Calculated properties

* CoNiSi4 [R-3m], single lead impurity atom: DFT (r2SCAN) Pb solution energy E_sol 2.77 eV, enthalpy of solution of Pb at saturation 2.77 eV, ΔV_rel(Pb) 14.1 Å3